{"compound": "Li4CeSn2", "space_group": "#166", "system": "temperature: 300, doping: 20", "method": "a relaxation time of 10 fs in LDA with spin-orbit coupling", "n-type PF_max (300 K, τ = 10 fs) [μW/(cm K²)]": 1.8, "p-type power factor maximised over carrier concentration at 300 K for a 10 fs scattering time [μW/(cm K²)]": 24.9}
{"compound": "K3Cu3P2", "space_group": "#166", "system": "temperature: 300, doping: 20", "method": "a relaxation time of 10 fs in r²SCAN", "n-type PF_max (300 K, τ = 10 fs) [μW/(cm K²)]": 13.1, "p-type power factor maximised over carrier concentration at 300 K for a 10 fs scattering time [μW/(cm K²)]": 19.0}
{"compound": "CuGeSiP3", "space_group": "#9", "system": "temperature: 300, doping: 20", "method": "a relaxation time of 10 fs in r²SCAN with spin-orbit coupling", "n-type PF_max (300 K, τ = 10 fs) [μW/(cm K²)]": 9.4, "p-type power factor maximised over carrier concentration at 300 K for a 10 fs scattering time [μW/(cm K²)]": 13.4}
{"compound": "ZnGaBS4", "space_group": "#82", "system": "temperature: 300, doping: 19", "method": "a relaxation time of 10 fs in r²SCAN", "n-type PF_max (300 K, τ = 10 fs) [μW/(cm K²)]": 6.1, "p-type power factor maximised over carrier concentration at 300 K for a 10 fs scattering time [μW/(cm K²)]": 26.4}
{"compound": "cubic K2PdBr6", "system": "temperature: 300, doping: 20", "method": "a relaxation time of 10 fs in r²SCAN", "n-type PF_max (300 K, τ = 10 fs) [μW/(cm K²)]": 7.4, "p-type power factor maximised over carrier concentration at 300 K for a 10 fs scattering time [μW/(cm K²)]": 29.9}
{"compound": "NaCdSb", "space_group": "Pnma", "system": "temperature: 300, doping: 20", "method": "a relaxation time of 10 fs in r²SCAN with spin-orbit coupling", "n-type PF_max (300 K, τ = 10 fs) [μW/(cm K²)]": 5.5, "p-type power factor maximised over carrier concentration at 300 K for a 10 fs scattering time [μW/(cm K²)]": 4.5}
{"compound": "LuHI2", "space_group": "R3m", "system": "temperature: 300, doping: 19", "method": "a relaxation time of 10 fs in r²SCAN with spin-orbit coupling", "n-type PF_max (300 K, τ = 10 fs) [μW/(cm K²)]": 22.9, "p-type power factor maximised over carrier concentration at 300 K for a 10 fs scattering time [μW/(cm K²)]": 5.4}
{"compound": "CaGaTeBr3", "space_group": "P3m1", "system": "temperature: 300, doping: 19", "method": "a relaxation time of 10 fs in r²SCAN with spin-orbit coupling", "n-type PF_max (300 K, τ = 10 fs) [μW/(cm K²)]": 21.6, "p-type power factor maximised over carrier concentration at 300 K for a 10 fs scattering time [μW/(cm K²)]": 3.6}